Computed values

According to isotropic Eliashberg theory in r2SCAN, intermetallic TiBi2 [Fddd, orthorhombic] has a superconducting temperature by isotropic Eliashberg theory of 0.0 K. According to isotropic Eliashberg theory in PBEsol, intermetallic LaAl4 [I4/mmm, tetragonal] has a superconducting temperature by isotropic Eliashberg theory of 0.6 K. At the isotropic Eliashberg theory in PBEsol level, the aluminum boride AlB3 [R-3m, rhombohedral] shows a superconducting temperature by isotropic Eliashberg theory of 13.2 K. At the isotropic Eliashberg theory in PBEsol level, the tungsten rhenium boride WReB [Fmmm, orthorhombic] shows a superconducting temperature by isotropic Eliashberg theory of 7.1 K. According to isotropic Eliashberg theory in PBEsol, LuMo2Ga4 [I4/mmm] has a superconducting temperature by isotropic Eliashberg theory of 0.3 K. At the isotropic Eliashberg theory in PBEsol level, ScMgZr [P4mm] shows a superconducting temperature by isotropic Eliashberg theory of 1.0 K. According to isotropic Eliashberg theory in PBEsol, intermetallic ThTl3 [Pm-3m, cubic] has a superconducting temperature by isotropic Eliashberg theory of 0.2 K. Experiment gives it a superconducting temperature of 0.87 K. According to isotropic Eliashberg theory in PBEsol, intermetallic TiCu4Au [F-43m, cubic] has a superconducting temperature by isotropic Eliashberg theory of 3.4 K.